First-principles data

CaSn$_{2}$S$_{3}$ [P$\bar{3}$m1, No. 164] by PBEsol → cell volume per atom 23.7 Å³ per atom
V$_{2}$Ru$_{3}$ [I4/mmm, No. 139] by r2SCAN → cell volume per atom 13.6 Å³ per atom